| Compound | Symmetry | Method | θD^el [K] |
|---|---|---|---|
| Al3CuRu2 | #65 | HISS | 585.2 |
| ZnHfO3 | R3c | hybrid DFT (HSE06) | 469.4 |